Calculated properties

[r2SCAN+rVV10] rhombohedral KZn4As3 in R-3m, No. 166: formation energy per atom = -0.37 eV atom⁻¹
[r2SCAN meta-GGA] rhombohedral Li2Mg12ScAlO16 in R-3m, No. 166: atomic volume = 9.3 A^3/atom
[r2SCAN meta-GGA] rhombohedral Co3InSnS2 in R-3m, No. 166, (10-17) slab, treated as non-magnetic (remark: may be polar): surface energy per unit area = 1.25 J/m^2
[the Boltzmann equation for a metal (r2SCAN, scaled by Ziman's formula, with PBEsol's spin-orbit correction)] Zr6Bi2P in P-62m: resistivity due to phonon scattering at 77 K, calculated with Ziman's formula = 24.71 μΩ cm
[r2SCAN+rVV10] triclinic Sr2RuC18H18Br2Cl4 in P-1, No. 2: formation energy per atom = -0.46 eV atom⁻¹
[r2SCAN meta-GGA] orthorhombic Re3B in Pnma, No. 62: formation energy per atom = -0.21 eV atom⁻¹
[r2SCAN meta-GGA] cubic Cs2Sn2S3 in I213, No. 199, carriers: holes, per-atom: 0.1: superconducting critical temperature Tc at a hole concentration of 0.1 per atom in r2SCAN = 10.2 K, anisotropic Tc at a doping of 0.1 holes per atom (r2SCAN) = 10.7 K, EPC constant λ at a p-type doping level of 0.1 holes/atom (r2SCAN) = 1.59, logarithmic average frequency of the Eliashberg function α²F(ω) from r2SCAN with 0.1 doped holes per atom = 5.9 meV
[r2SCAN meta-GGA] rhombohedral Ni4SiP6S in R3, No. 146: B0 = 151 GPa
[r2SCAN+U] cubic Cu3WO6 in Pa-3, No. 205, temperature: 300: r2SCAN+U BTE 4ph share of heat-carrying phonon scattering at T = 300 K = 21.0 %, thermal-conductivity-weighted median phonon mean free path Λ50 at 300 K (Boltzmann transport, r2SCAN with Hubbard U) = 36.8 nm
[r2SCAN meta-GGA] cubic RbBaYWO6 in F-43m, No. 216, (100) slab: surface energy per unit area = 1.07 J/m^2
[r2SCAN+rVV10] BiZn4Sb7O16 in P1: formation energy per atom = -1.44 eV atom⁻¹
[r2SCAN+rVV10] Mg3Zr4N7 in Cmmm: transparency bandwidth above the lowest plasmon energy = 1.06 eV, width of the photon-energy interval showing hyperbolic behaviour = 0.78 eV, metric chroma (C*) = 11, L* = 52, color coordinate a* = -3, b* = -10
[r2SCAN meta-GGA] monoclinic Sc4Hf2Si6O19N2 in C2/m, No. 12: density = 4.54 g/cm3, cohesive energy of the solid = 6.83 eV atom⁻¹
[r2SCAN meta-GGA] hexagonal Sc2GeN in P63/mmc, No. 194: magnetic moment = 0.00 μB per atom
[r2SCAN meta-GGA] cubic NiRh3Be16Al4 in P-43m, No. 215: formation energy per atom = -0.50 eV atom⁻¹
[r2SCAN meta-GGA] tetragonal TaOsSb3 in P-4c2, No. 116: magnetic moment = 0.00 μB per atom
[r2SCAN+rVV10] rhombohedral AlGe8As in R3m, No. 160, (01-12) slab (remark: may be polar): surface energy per unit area = 1.27 J/m^2
[r2SCAN meta-GGA] rhombohedral Hf2Os4SnGe in R-3m, No. 166: atomic volume = 16.0 A^3/atom
[r2SCAN+rVV10] orthorhombic CsBa2Ir in Cmcm, No. 63, (041) slab: surface energy per unit area = 0.24 J/m^2
[Meep, on r2SCAN with the gap of HSE06] SiTeS in P21/c: wire-grid PER at 193 nm = 32.5 dB, WGP transmittance at 193 nm = 26 %
[Meep, on r2SCAN+U with the gap of HSE06] orthorhombic NdCuO3 in Pnma, No. 62: wire-grid PER at 365 nm = 14.2 dB, WGP transmittance at 365 nm = 69 %
[r2SCAN meta-GGA] monoclinic KSe3 in C2/m, No. 12: shear modulus = 7 GPa, Young modulus = 18 GPa
[Boltzmann equation in the hybrid HSE06] ScWO4 in C2/m, temperature: 300: direction-averaged lattice thermal conductivity κ_lat at 300 K from the HSE06 phonon BTE = 14.50 W/(m K), κL along the lowest-κ direction at 300 K (HSE06, BTE) = 7.12 W/(m K), κL anisotropy (max/min) at 300 K from the HSE06 phonon BTE = 3.20, mean ratio of phonon linewidth to phonon frequency at 300 K from the Boltzmann equation with HSE06 force constants = 1.54 %, κC/(κP + κC) at 300 K (phonon BTE, HSE06) = 3.70 %
[HSE06 hybrid DFT] cubic Mg2FeH6 (magnesium iron hexahydride) in Fm-3m, No. 225: calculated minimum direct energy gap = 4.25 eV